DFT results

Formula  Space group  System  Functional  Result
zinc-blende GeSi  F-43m  Sc on Ge's site  r²SCAN  distance between Sc and its nearest neighbor Si in the 0 charge state 2.56 Å; magnitude of the Sc displacement from its lattice site for defect charge 0 0.62 Å; distance between Sc and its nearest neighbor Si in the -1 charge state 2.68 Å; magnitude of the Sc displacement from its lattice site for defect charge -1 1.00 Å
GeSi3  #115  substitutional Sc impurity at the Ge site, chemically ordered alloy  r²SCAN  distance between Sc and its nearest neighbor Si in the +1 charge state 2.56 Å; magnitude of the Sc displacement from its lattice site for defect charge +1 1.65 Å; distance between Sc and its nearest neighbor Si in the 0 charge state 2.60 Å; magnitude of the Sc displacement from its lattice site for defect charge 0 0.38 Å; distance between Sc and its nearest neighbor Si in the -1 charge state 2.59 Å; magnitude of the Sc displacement from its lattice site for defect charge -1 0.09 Å